Calculated properties

| formula | space group | method | remark | volume [Å³ per atom] |
|---|---|---|---|---|
| Au7Co | I4/mmm | EAM (force field) | not the ground state | 16.2 |